DFT results

crystal & space group & case & method & remark & result \\
\hline
PdPbF6 & No. 148 & - & r2SCAN meta-GGA & doubtful: two programs disagree under PBEsol & unit-cell edge length a 5.310 angstrom \\
Sr3GeO & Imma & - & DFT (PBEsol) & - & E_f -1.48 eV per atom \\
AgCuMgSiSe4 & I-4 & - & SCAN+rVV10 & - & directional harmonic mean hole mass ⟨1/m_h*⟩⁻¹ 0.398 mₑ \\
LaYO2H2 & P-4m2 & 1 + 1 superlattice & r2SCAN meta-GGA & doubtful & conduction-band effective mass 0.64 mₑ \\
PdC2 & Pa-3 & - & SevenNet-l3i5 (machine-learned potential) & - & average volume per atom 10.7 Å³ per atom \\
CaGa2P2O7 & No. 155 & - & r2SCAN+rVV10 & - & directional harmonic mean hole mass ⟨1/m_h*⟩⁻¹ 1.750 mₑ \\
Mg4ZnO5 & I4/mmm & - & HSE06 hybrid DFT & - & theoretical E_g^dir 5.487 eV \\
Sr3Ti2SnO9 & P-3m1 & - & G0W0+BSE & - & ground-state direct-exciton binding energy 0.587 eV; spectral position of the lowest-energy bright exciton 4.060 eV; n_BSE(589 nm) 2.273 \\